DFT-LDA gives the (110) surface of chalcopyrite CuInSe2 (I-42d) (8.3 Å film) an electron affinity of 4.76 eV. In experiments on CuInSe2 (I-42d), the electron affinity is 4.58 eV.